Computed values

When CaCoO(AsO4) [C2/c] is calculated with DFT-r2SCAN, the formation energy is -1.95 eV/atom.

We ran G₀W₀@r²SCAN (with r²SCAN's spin-orbit coupling added) on IO3TeY3 [P4/nmm, #129] and found that its calculated direct bandgap E_g,dir (G0W0 with SOC) is 3.32 eV and its calculated offset of the smallest direct gap above the band gap in G0W0 with SOC is 0.99 eV.